formula	case	theory	remark	binding energy offset of the hafnium 4f7/2 photoemission peak from the substrate's own peak [eV]
fluorinated monoclinic HfO2(-111), with 18.3 F per nm²	surface Hf atom (bonded to 3 O and 4 F, and to N of the adsorbate; 1.8 Å below the adsorbate-free surface's top heavy atom) beside intact adsorbed NMe3, coverage 0.76 per nm²	PBEsol ΔSCF on r2SCAN+rVV10 geometries	its lab check passed, but had no case like this; the surface is metastable, as it has a lower form; a bond of the surface opens; less sure for a transition metal in a compound	1.03